Relaxed structures from a DFT study of the etch step (*O)SiF3 + HF(g) + MeOH(g) → *OH + CH3OH(g) + SiF4(g) (HF breaking the last Si-O back bond, with MeOH as the proton's relay; once the site has reacted with 2 HF) on α-cristobalite SiO2(101) with 4.9 single silanols per nm²

They can include metastable forms, forms that only their symmetry keeps from distorting, and reference structures, such as a clean host or a free molecule. Many lattices were held, and may come from another functional. Learned potentials proposed many of the starting structures, and made any amorphous part.

A slab (1 C, 4 F, 22 H, 64 O and 32 Si atoms), relaxed in r2SCAN+rVV10 with the first 40 atoms held:
123
Lattice="12.8567 0 0 -2.0524 12.6918 0 0 0 25" pbc="T T F"
H 7.08 2.814 6
H 3.353 5.987 6
H -0.375 9.16 6
H 8.755 12.333 6
H 1.73 0.184 6.474
H 10.859 3.357 6.474
H 7.132 6.53 6.474
H 3.405 9.703 6.474
O 5.86 1.102 7.332
O 2.133 4.275 7.332
O 11.262 7.448 7.332
O 7.535 10.621 7.332
Si 6.589 2.542 7.355
Si 2.862 5.715 7.355
Si -0.866 8.888 7.355
Si 8.264 12.061 7.355
Si 2.254 0.295 7.843
O 9.267 0.518 7.774
Si 11.383 3.467 7.843
O 5.539 3.691 7.774
Si 7.656 6.64 7.843
O 1.812 6.864 7.774
Si 3.929 9.813 7.843
O 10.941 10.037 7.774
O 0 2.816 7.898
O 9.129 5.989 7.898
O 5.402 9.162 7.898
O 1.675 12.335 7.898
Si 5.232 0.017 8.345
O 2.383 1.84 8.29
Si 1.505 3.19 8.345
O 11.512 5.013 8.29
Si 10.634 6.363 8.345
O 7.785 8.186 8.29
Si 6.907 9.536 8.345
O 4.058 11.358 8.29
O 7.806 2.577 8.414
O 4.078 5.75 8.414
O 0.351 8.923 8.414
O 9.481 12.096 8.414
Si 1.645 8.064 8.847
Si 9.103 1.72 8.861
O 10.409 2.669 8.872
Si 5.371 4.893 8.852
O 6.68 5.843 8.864
O 2.955 9.015 8.864
Si 10.782 11.238 8.851
O -0.773 12.193 8.863
O 5.285 0.607 9.847
O 1.55 3.875 9.801
O 10.704 7.029 9.809
O 6.955 10.122 9.852
O 5.135 4.32 10.34
O 1.396 7.483 10.326
O 10.567 10.682 10.349
O 8.907 1.174 10.395
H 5.479 11.926 11.056
O 0.14 2.197 11.194
Si 0.895 3.631 11.249
O 9.11 5.489 11.172
Si 10.021 6.826 11.249
O 1.689 11.663 11.206
Si 4.531 0.388 11.266
Si 6.27 9.883 11.294
O 5.466 8.493 11.355
O 3.517 1.628 11.504
O 9.055 8.085 11.55
O -0.152 4.805 11.591
O 5.26 11.136 11.57
Si 1.907 7.679 11.848
Si 9.476 1.534 11.879
Si 5.644 4.486 11.868
Si 11.073 10.912 11.872
O 7.138 3.875 11.988
O 3.368 7.011 11.987
O 10.918 0.866 12.109
O -0.345 10.226 12.088
O 9.595 3.117 12.17
O 2.06 9.244 12.226
O -1.623 12.48 12.223
Si 12.486 1.181 12.347
Si 8.629 4.419 12.278
O 5.747 6.038 12.307
O 2.059 3.647 12.372
O 11.144 6.747 12.399
Si 4.877 7.395 12.415
Si 1.202 10.611 12.352
O 5.574 0.455 12.503
O 7.42 9.921 12.454
H 4.112 12.385 12.601
Si 3.336 2.708 12.703
O 4.648 3.648 12.827
Si -0.376 5.903 12.772
O 0.865 6.94 12.829
Si 8.818 9.116 12.769
O 9.986 10.226 12.852
O 8.464 0.881 12.986
O 8.765 5.207 13.698
O -0.147 1.868 13.806
O 1.379 11.282 13.819
O 4.999 7.949 13.925
H 6.708 10.607 13.898
H 0.763 1.835 14.146
O 2.948 1.947 14.09
H 3.358 1.086 14.249
H -0.473 4.223 14.24
O -0.568 5.181 14.202
H 8.666 7.398 14.182
O 8.677 8.365 14.188
H 4.446 8.712 14.17
H 2.233 11.092 14.243
Si 8.151 1.175 14.527
H 8.622 4.684 14.493
F 3.917 10.389 14.486
H 4.887 10.708 14.559
F 7.959 2.734 14.743
O 6.228 10.998 14.66
F 6.824 0.527 15.042
F 9.345 0.786 15.467
H 6.674 9.366 15.888
C 6.766 10.453 15.888
H 7.812 10.744 15.984
H 6.186 10.888 16.7

A slab (1 C, 4 F, 22 H, 64 O and 32 Si atoms), relaxed in r2SCAN+rVV10 with the first 40 atoms held:
123
Lattice="12.8567 0 0 -2.0524 12.6918 0 0 0 25" pbc="T T F"
H 7.08 2.814 6
H 3.353 5.987 6
H -0.375 9.16 6
H 8.755 12.333 6
H 1.73 0.184 6.474
H 10.859 3.357 6.474
H 7.132 6.53 6.474
H 3.405 9.703 6.474
O 5.86 1.102 7.332
O 2.133 4.275 7.332
O 11.262 7.448 7.332
O 7.535 10.621 7.332
Si 6.589 2.542 7.355
Si 2.862 5.715 7.355
Si -0.866 8.888 7.355
Si 8.264 12.061 7.355
Si 2.254 0.295 7.843
O 9.267 0.518 7.774
Si 11.383 3.467 7.843
O 5.539 3.691 7.774
Si 7.656 6.64 7.843
O 1.812 6.864 7.774
Si 3.929 9.813 7.843
O 10.941 10.037 7.774
O 0 2.816 7.898
O 9.129 5.989 7.898
O 5.402 9.162 7.898
O 1.675 12.335 7.898
Si 5.232 0.017 8.345
O 2.383 1.84 8.29
Si 1.505 3.19 8.345
O 11.512 5.013 8.29
Si 10.634 6.363 8.345
O 7.785 8.186 8.29
Si 6.907 9.536 8.345
O 4.058 11.358 8.29
O 7.806 2.577 8.414
O 4.078 5.75 8.414
O 0.351 8.923 8.414
O 9.481 12.096 8.414
Si 1.645 8.064 8.847
Si 9.103 1.721 8.861
O 10.409 2.669 8.872
Si 5.372 4.893 8.852
O 6.68 5.843 8.865
O 2.955 9.015 8.864
Si 10.782 11.238 8.851
O -0.774 12.194 8.863
O 5.284 0.608 9.847
O 1.549 3.874 9.802
O 10.704 7.028 9.81
O 6.955 10.123 9.852
O 5.135 4.319 10.34
O 1.396 7.483 10.326
O 10.569 10.683 10.35
O 8.904 1.177 10.396
H 5.479 11.928 11.057
O 0.135 2.199 11.194
Si 0.893 3.632 11.249
O 9.107 5.49 11.172
Si 10.021 6.826 11.249
O 1.687 11.666 11.206
Si 4.529 0.39 11.265
Si 6.27 9.884 11.293
O 5.466 8.493 11.354
O 3.516 1.63 11.502
O -0.153 4.808 11.589
O 9.057 8.087 11.55
O 5.26 11.137 11.57
Si 1.907 7.682 11.847
Si 9.473 1.537 11.88
Si 5.642 4.485 11.868
Si 11.073 10.914 11.873
O 7.136 3.874 11.989
O 3.367 7.013 11.988
O 10.913 0.865 12.108
O -0.345 10.229 12.092
O 9.595 3.12 12.17
O 2.06 9.247 12.223
O -1.626 12.483 12.223
Si 12.48 1.182 12.347
Si 8.626 4.421 12.278
O 5.746 6.038 12.306
O 2.056 3.646 12.372
O 11.142 6.743 12.401
Si 4.877 7.396 12.415
Si 1.203 10.613 12.352
O 5.573 0.456 12.502
O 7.421 9.922 12.453
H 4.109 12.386 12.601
Si 3.333 2.709 12.703
O 4.645 3.65 12.828
Si -0.373 5.905 12.772
O 0.863 6.947 12.829
Si 8.819 9.118 12.769
O 9.985 10.229 12.852
O 8.459 0.889 12.988
O 8.761 5.208 13.698
O -0.16 1.871 13.806
O 1.384 11.282 13.819
O 5.002 7.95 13.925
H 6.711 10.622 13.891
H 0.751 1.854 14.144
O 2.945 1.946 14.089
H 3.352 1.083 14.245
H -0.528 4.216 14.224
O -0.541 5.18 14.203
H 8.668 7.401 14.184
O 8.677 8.368 14.189
H 4.451 8.713 14.171
H 2.238 11.092 14.242
Si 8.147 1.181 14.529
H 8.583 4.691 14.49
F 3.924 10.391 14.487
H 4.892 10.715 14.556
F 7.954 2.741 14.747
O 6.231 11.017 14.651
F 6.82 0.534 15.046
F 9.342 0.795 15.468
H 6.68 9.404 15.901
C 6.777 10.49 15.883
H 7.825 10.777 15.966
H 6.206 10.941 16.692

A slab (1 C, 4 F, 22 H, 64 O and 32 Si atoms), relaxed in r2SCAN+rVV10 with the first 40 atoms held:
123
Lattice="12.8567 0 0 -2.0524 12.6918 0 0 0 25" pbc="T T F"
H 7.08 2.814 6
H 3.353 5.987 6
H -0.375 9.16 6
H 8.755 12.333 6
H 1.73 0.184 6.474
H 10.859 3.357 6.474
H 7.132 6.53 6.474
H 3.405 9.703 6.474
O 5.86 1.102 7.332
O 2.133 4.275 7.332
O 11.262 7.448 7.332
O 7.535 10.621 7.332
Si 6.589 2.542 7.355
Si 2.862 5.715 7.355
Si -0.866 8.888 7.355
Si 8.264 12.061 7.355
Si 2.254 0.295 7.843
O 9.267 0.518 7.774
Si 11.383 3.467 7.843
O 5.539 3.691 7.774
Si 7.656 6.64 7.843
O 1.812 6.864 7.774
Si 3.929 9.813 7.843
O 10.941 10.037 7.774
O 0 2.816 7.898
O 9.129 5.989 7.898
O 5.402 9.162 7.898
O 1.675 12.335 7.898
Si 5.232 0.017 8.345
O 2.383 1.84 8.29
Si 1.505 3.19 8.345
O 11.512 5.013 8.29
Si 10.634 6.363 8.345
O 7.785 8.186 8.29
Si 6.907 9.536 8.345
O 4.058 11.358 8.29
O 7.806 2.577 8.414
O 4.078 5.75 8.414
O 0.351 8.923 8.414
O 9.481 12.096 8.414
Si 5.372 4.894 8.838
Si 10.778 11.235 8.845
Si 9.106 1.72 8.87
O 10.41 2.67 8.87
O 6.68 5.842 8.863
Si 1.652 8.065 8.851
O 2.953 9.024 8.86
O -0.78 12.194 8.863
O 5.268 0.62 9.848
O 1.509 3.815 9.836
O 10.711 7.058 9.798
O 6.965 10.163 9.825
O 5.102 4.297 10.304
O 1.484 7.475 10.341
O 10.542 10.634 10.325
O 8.944 1.172 10.413
H 5.565 12.06 10.914
O 1.534 11.761 11.146
O 9.134 5.535 11.164
Si 10.013 6.883 11.235
Si 4.492 0.413 11.259
O -0.018 2.285 11.33
Si 0.854 3.66 11.299
O 5.392 8.631 11.321
Si 6.24 9.997 11.257
O 5.268 11.295 11.429
O 9.033 8.132 11.528
O 3.575 1.71 11.564
O -0.095 4.92 11.618
Si 5.671 4.56 11.792
Si 11.023 10.889 11.845
Si 9.39 1.582 11.94
O 7.153 3.934 11.874
Si 1.946 7.776 11.868
O 9.616 3.165 12.116
O 5.796 6.138 12.105
O 2.053 9.364 12.128
O -0.398 10.217 12.101
O -1.723 12.477 12.123
O 3.394 7.135 12.172
O 10.812 0.846 12.33
Si 8.634 4.454 12.253
Si 1.136 10.683 12.301
Si 12.417 1.17 12.417
O 2.018 3.615 12.426
O 11.133 6.836 12.396
Si 4.95 7.487 12.396
O 7.383 10.012 12.397
H 4.177 12.32 12.396
O 5.512 0.282 12.511
Si 3.392 2.814 12.739
Si 8.722 9.164 12.733
O 4.66 3.815 12.808
Si -0.369 6.034 12.774
O 0.868 7.073 12.838
O 9.949 10.221 12.858
O 8.311 1.009 12.984
O 8.731 5.226 13.684
H 8.407 12.273 13.677
O 1.277 11.332 13.779
O -0.128 1.655 13.936
O 5.201 8.005 13.906
H 2.094 11.815 13.952
O 8.422 8.367 14.117
H 0.801 1.661 14.21
O 3.142 2.126 14.191
O -0.634 5.36 14.218
H 8.733 7.451 14.171
H 6.116 8.147 14.184
F 7.624 2.888 14.402
H 8.482 4.665 14.43
Si 7.766 1.25 14.533
O 8.144 11.727 14.455
H 0.034 4.77 14.577
H 7.082 11.889 14.634
H 3.923 1.798 14.654
F 5.832 12.17 14.755
F 6.25 1.103 15.028
H 9.967 11.476 15.37
F 8.938 1.369 15.63
C 9.02 11.958 15.601
H 11.188 0.334 15.768
H 8.536 11.476 16.446

A slab (1 C, 4 F, 22 H, 64 O and 32 Si atoms), relaxed in r2SCAN+rVV10 with the first 40 atoms held:
123
Lattice="12.8567 0 0 -2.0524 12.6918 0 0 0 25" pbc="T T F"
H 7.08 2.814 6
H 3.353 5.987 6
H -0.375 9.16 6
H 8.755 12.333 6
H 1.73 0.184 6.474
H 10.859 3.357 6.474
H 7.132 6.53 6.474
H 3.405 9.703 6.474
O 5.86 1.102 7.332
O 2.133 4.275 7.332
O 11.262 7.448 7.332
O 7.535 10.621 7.332
Si 6.589 2.542 7.355
Si 2.862 5.715 7.355
Si -0.866 8.888 7.355
Si 8.264 12.061 7.355
Si 2.254 0.295 7.843
O 9.267 0.518 7.774
Si 11.383 3.467 7.843
O 5.539 3.691 7.774
Si 7.656 6.64 7.843
O 1.812 6.864 7.774
Si 3.929 9.813 7.843
O 10.941 10.037 7.774
O 0 2.816 7.898
O 9.129 5.989 7.898
O 5.402 9.162 7.898
O 1.675 12.335 7.898
Si 5.232 0.017 8.345
O 2.383 1.84 8.29
Si 1.505 3.19 8.345
O 11.512 5.013 8.29
Si 10.634 6.363 8.345
O 7.785 8.186 8.29
Si 6.907 9.536 8.345
O 4.058 11.358 8.29
O 7.806 2.577 8.414
O 4.078 5.75 8.414
O 0.351 8.923 8.414
O 9.481 12.096 8.414
Si 5.372 4.894 8.838
Si 10.778 11.235 8.845
Si 9.106 1.719 8.869
O 10.411 2.669 8.869
O 6.68 5.843 8.864
Si 1.652 8.065 8.85
O 2.953 9.024 8.86
O -0.78 12.195 8.863
O 5.269 0.621 9.848
O 1.507 3.813 9.837
O 10.711 7.058 9.799
O 6.967 10.164 9.824
O 5.102 4.297 10.304
O 1.483 7.473 10.339
O 10.547 10.634 10.325
O 8.941 1.172 10.412
H 5.571 12.065 10.914
O 1.531 11.767 11.146
O 9.132 5.538 11.166
Si 10.014 6.885 11.236
Si 4.494 0.417 11.259
O -0.025 2.292 11.337
Si 0.852 3.663 11.301
O 5.388 8.637 11.318
Si 6.24 10 11.255
O 5.27 11.299 11.426
O 9.037 8.137 11.53
O 3.58 1.715 11.566
O -0.092 4.927 11.618
Si 5.672 4.564 11.79
Si 11.024 10.895 11.846
Si 9.387 1.584 11.939
O 7.153 3.936 11.874
Si 1.948 7.779 11.864
O 9.616 3.167 12.112
O 5.798 6.143 12.098
O 2.053 9.368 12.121
O -0.398 10.225 12.11
O -1.724 12.484 12.119
O 3.395 7.138 12.169
O 10.806 0.846 12.33
Si 8.634 4.456 12.254
Si 1.139 10.687 12.301
Si 12.411 1.172 12.42
O 2.017 3.617 12.427
O 11.132 6.835 12.399
Si 4.951 7.49 12.393
O 7.381 10.012 12.397
H 4.18 12.321 12.392
O 5.514 0.281 12.51
Si 3.393 2.819 12.741
Si 8.722 9.17 12.733
O 4.659 3.824 12.809
Si -0.366 6.04 12.775
O 0.87 7.081 12.838
O 9.946 10.229 12.857
O 8.306 1.015 12.983
O 8.732 5.224 13.686
H 8.396 12.289 13.678
O 1.293 11.333 13.779
O -0.141 1.648 13.942
O 5.203 8.006 13.903
H 2.112 11.818 13.941
O 8.421 8.377 14.12
H 0.785 1.663 14.22
O 3.147 2.132 14.193
O -0.623 5.366 14.221
H 8.75 7.468 14.187
H 6.118 8.139 14.183
F 7.626 2.893 14.401
H 8.481 4.661 14.43
O 8.128 11.734 14.449
Si 7.756 1.253 14.532
H 0.075 4.83 14.605
H 7.072 11.894 14.626
H 3.928 1.806 14.655
F 5.812 12.177 14.746
F 6.238 1.119 15.026
H 9.951 11.472 15.359
F 8.923 1.365 15.635
C 9 11.941 15.603
H 11.159 0.313 15.799
H 8.52 11.429 16.432
